Calculated properties

Compound & System & Functional & Remark & Surface stress f along the 5.08 Å cell axis (f > 0 for tension) [N/m] & Surface stress τ transverse to the 5.08 Å unit-cell edge (τ > 0 tensile) [N/m] & Magnitude of the surface shear stress along the 5.08 Å cell edge [N/m] \\
\hline
freestanding ZrO$_2$ membrane with (112) faces and 6 cation layers, derived from the tetragonal P42/nmc polymorph & indexed on a 3.6 × 3.6 × 5.2 Å cell, bare, held to its symmetry & r2SCAN+rVV10 & not checked against measurements; keeps its phase only while its symmetry is held & -2.08 & 4.82 & 0.02 \\